DFT results

formula & symmetry & system & method & remark & result \\
\hline
LuIrAl & P$\bar{6}$2m & - & N12 & - & electronic density of states near the Fermi level (within about 0.2 eV) 0.600 states/eV per atom \\
Co$_{3}$CuAl$_{4}$ & P2/m & uniaxial strain ε = +1.2% along [001] & LAK & - & electronic density of states near the Fermi level (within about 0.2 eV) 0.480 states/eV per atom \\
Zr2InN & P63/mmc & - & DFT (r2SCAN) & - & electronic density of states near the Fermi level (within about 0.2 eV) 0.393 states/eV per atom \\
Pt$_{8}$Zr & I4/mmm & keeping the Pt$_{8}$Al lattice & v2-sregTM & - & electronic density of states near the Fermi level (within about 0.2 eV) 0.865 states/eV per atom \\
Mg$_{4}$HfAg$_{5}$ & P4/mmm & - & r2SCAN+SOC & - & electronic density of states near the Fermi level (within about 0.2 eV) 0.457 states/eV per atom \\
WGeO$_{4}$ & P4/mmm & under 12 GPa & DFT-PBEsol & - & electronic density of states near the Fermi level (within about 0.2 eV) 0.502 states/eV per atom \\
Mo$_{2}$Co$_{3}$Al & Cmmm & - & DFT-PBEsol & - & electronic density of states near the Fermi level (within about 0.2 eV) 0.805 states/eV per atom \\
WPt$_{2}$Co & Cmcm & under 6 GPa & AM05 & - & electronic density of states near the Fermi level (within about 0.2 eV) 0.921 states/eV per atom; spin polarization near the Fermi level -24.84 %; largest single-site spin moment (m$_{max}$) 0.324 μ_B \\
TiNb$_{4}$ & C2/m & uniaxial strain ε = +1.6% along [100] & vdW-DF-cx & - & electronic density of states near the Fermi level (within about 0.2 eV) 1.438 states/eV per atom \\
Mo2Cr3C2 & C2/m & +2.4% uniaxial strain along [100] & AM05 & doubtful: the average over energy may be far from the value at the Fermi level itself, and can even change the other way & electronic density of states near the Fermi level (within about 0.2 eV) 0.682 states/eV per atom \\
VGaO$_{2}$ & R$\bar{3}$m & - & DFT (r2SCAN) & - & electronic density of states near the Fermi level (within about 0.2 eV) 0.651 states/eV per atom; mean carrier speed at the Fermi energy 3.043 10⁵ m/s \\
NiCu$_{6}$ & R$\bar{3}$ & - & hybrid DFT (HSE06) & - & electronic density of states near the Fermi level (within about 0.2 eV) 0.274 states/eV per atom; Hill shear modulus 52.49 GPa; Hill-averaged Young's modulus 139.8 GPa; C11 231.5 GPa; C12 107.7 GPa; C13 82.20 GPa \\
HfNbCSi & R3m & - & DFT (r2SCAN) & - & electronic density of states near the Fermi level (within about 0.2 eV) 0.708 states/eV per atom; mean carrier speed at the Fermi energy 3.409 10⁵ m/s \\
UNi2 & Cmcm & - & hybrid DFT (HSE06) & - & electronic density of states near the Fermi level (within about 0.2 eV) 0.622 states/eV per atom \\
PdAu$_{4}$Ag$_{3}$ & I4/mmm & -1.2% (001) biaxial strain & hybrid DFT (HSE06) & - & electronic density of states near the Fermi level (within about 0.2 eV) 0.263 states/eV per atom; total energy per atom referenced to zero strain 1.678 meV atom⁻¹; half-trace of the in-plane stress tensor (compression negative) -1.225 GPa \\
Ti$_{2}$PBi & P6$_{3}$/mmc & - & vdW-DF2 & - & electronic density of states near the Fermi level (within about 0.2 eV) 0.532 states/eV per atom; Hill shear modulus 49.49 GPa; Hill-averaged Young's modulus 124.2 GPa; C11 137.7 GPa; C12 58.80 GPa; C13 57.78 GPa \\
TaNbRuCo$_{3}$ & R3m & +1.6% (11$\bar{2}$0) biaxial strain & DFT-PBEsol & - & electronic density of states near the Fermi level (within about 0.2 eV) 1.489 states/eV per atom; spin polarization near the Fermi level -2.68 %; largest single-site spin moment (m$_{max}$) 0.276 μ_B; total energy per atom referenced to zero strain 8.614 meV atom⁻¹; half-trace of the in-plane stress tensor (compression negative) 6.857 GPa \\
Nb$_{3}$Ti$_{2}$Mo$_{2}$ & R$\bar{3}$m & - & hybrid DFT (HSE06) & - & electronic density of states near the Fermi level (within about 0.2 eV) 0.811 states/eV per atom \\
NdPd2Sn2 & I4/mmm & on the lattice of NdPd2Ge2 & DFT-PBEsol & - & electronic density of states near the Fermi level (within about 0.2 eV) 1.442 states/eV per atom; spin polarization near the Fermi level 57.80 %; largest single-site spin moment (m$_{max}$) 3.038 μ_B \\
BaAs3 & C2/m & +1% uniaxial strain along [001] & DFT-PBEsol & - & electronic density of states near the Fermi level (within about 0.2 eV) 0.122 states/eV per atom; total energy per atom referenced to zero strain 0.420 meV atom⁻¹; longitudinal stress in uniaxial tension (+) or compression (−) 0.512 GPa \\
HfNbS$_{3}$Te & P3m1 & uniaxial strain ε = -0.75% along [1$\bar{1}$00] & vdW-DF-cx & doubtful & electronic density of states near the Fermi level (within about 0.2 eV) 0.557 states/eV per atom \\
HfTiNbSn & P4mm & -1.6% (001) biaxial strain & hybrid DFT (HSE06) & - & electronic density of states near the Fermi level (within about 0.2 eV) 0.453 states/eV per atom; mean carrier speed at the Fermi energy 5.124 10⁵ m/s; total energy per atom referenced to zero strain 6.771 meV atom⁻¹; half-trace of the in-plane stress tensor (compression negative) -3.511 GPa \\
Cr$_{2}$GeN & P6$_{3}$/mmc & - & DFT-PBEsol & - & electronic density of states near the Fermi level (within about 0.2 eV) 0.968 states/eV per atom; spin polarization near the Fermi level -0.47 %; largest single-site spin moment (m$_{max}$) 0.395 μ_B \\
MoZrSe$_{3}$Te & Pm & - & hybrid DFT (HSE06) & - & electronic density of states near the Fermi level (within about 0.2 eV) 0.366 states/eV per atom \\